RPBE predicts that gallium at the Σ13 (431)[-111] symmetric tilt boundary of body-centered cubic Mo (one solute atom per 1.01 nm²) (remark: the same calculation in r2SCAN missed its lab check) has an energy change on moving the solute from a substitutional site in bulk Mo to the most stable segregation site of -0.37 eV.